Zr₂CN (space group P4/mmm, #123), neutral Zr monovacancy (next to 2 C and 4 N), 32-atom cell / PBE / average DOS within approximately ±0.4 eV of the Fermi level 0.202 states/eV per atom
SnGe3 (space group R3m), neutral Ge vacancy (next to 3 Ge and 1 Sn), 28-atom cell, Ge-rich / PET-OMat-S (machine-learned potential) / energy of formation 1.6 eV
Ag₃PS₃ (space group R3c, #161) / PBEsol / average volume per atom 20 Å3/atom
NbWTe₄ (space group P6̄m2, #187), neutral W antisite on the Te site (next to 3 W), 24-atom cell, from the pure elements / r2SCAN+rVV10 (remark: doubtful: it includes the strain energy of another functional's geometry) / energy of formation 4.4 eV
W2MoGe3Si3 (space group Cm), (010) surface, 4.6 Å film / PET-MAD-S 1.6 (machine-learned potential) / γ_surf 1.9 J m-2
WMoN₂ (space group P6₃/mmc, #194), neutral W monovacancy, 32-atom cell, from the pure elements / PBE / energy of formation 0.2 eV
hcp Ag (space group P63/mmc), neutral B interstitial, under -0.75% of biaxial strain in the (0001) plane, 36-atom cell, from the pure elements / PBE (remark: doubtful) / energy of formation 2.2 eV
Ge4Te3S (space group R3m) / PBE (remark: doubtful: the gap is so narrow that the bands may be inverted) / orientationally averaged effective hole mass (harmonic average) 0.059 m₀
SnHfS₃ (space group Pnma, #62), (010) surface, 5.5 Å film / LDA / mean nearest-neighbor separation 2.435 Å / z_max − z_min of the slab's atomic positions 5.903 Å / shortest interatomic distance d_min 2.339 Å
SrZrO₃ (space group Pnma, #62), (100) surface, 8.8 Å film / HSE06 / ionisation energy 6.8 eV
hexagonal La2O3 (space group P-3m1), (0001) surface, 12.1 Å film / WC (remark: doubtful: it includes the strain energy of another functional's geometry) / γ_surf 0.9 J m-2
half-Heusler ScPtSb (space group F-43m), neutral Pt-on-Sc antisite, 24-atom cell, from the pure elements / MS2 (remark: doubtful: it includes the strain energy of another functional's geometry) / energy of formation 4.6 eV